monoclinic Zn5AuPdMg [C2/m, monoclinic] by PBEsol (remark: doubtful) → energy of mixing from MgPd2Zn5 and MgAu2Zn5 in the Immm structure 4.746 meV/atom